Calculations on A15 Mo<sub>3</sub>Ga (space group Pm-3n, cubic) with r²SCAN yield a magnetization M of 0.00 μB/atom. With r²SCAN, we obtain for Pr12Ni5Tl (space group Immm) (remark: 4f moments left out) a magnetization M of 0.00 μB/atom.